Formula	Case	Method	Remark	net per-cycle Ru growth at 100 °C [atoms/nm²]
plasma-free ALD of Ru metal on Ru(0001) by successive pulses of RuH2(PF3)4, O2 and H2	doses: 10 Pa for 2 s then 100 Pa for 10 s then 100 Pa for 10 s, with 5 s purges	a mean-field microkinetic model on optB88-vdW//rev-vdW-DF2 (worse than guessing on published processes)	this model missed its lab check; unlimited, CVD-like growth from an endless supply of gas, with solid RuO2 favoured; not yet steady	0.37